compound  space group  case  functional  remark  result
ZnGaInO4  P2/m, no. 10  complex of a zinc vacancy and aluminum on the zinc site (VZn–AlZn), cation-ordered structure, total magnetic moment 1 μB for q = +2 and 0 μB for q = +1  DD-r²SCAN  one charge is never the lowest (negative U)  transition level above valence band (+2/+1) 1.61 eV; transition level below conduction band (+2/+1) 2.47 eV
P in place of Al at the Al3Sc(111)/SiC(111) (3C polytype, Si-terminated) coincidence interface  -  one solute atom per 1.16 nm², with SiC strained 4.1% and 4.1% to fit a 4:13 surface-cell match at 13.9° rotation  r2SCAN meta-GGA  this method missed its lab check; an idealized interface, with no sites tried inside the SiC; the conductor would break within itself first; includes a transfer of charge that parted faces wouldn't have  Rice-Wang change in the work of separation per solute atom (negative if embrittling) (solute on the SiC fracture surface) 0.19 eV; change in the work of separation per area (solute on the SiC fracture surface) 0.03 J/m²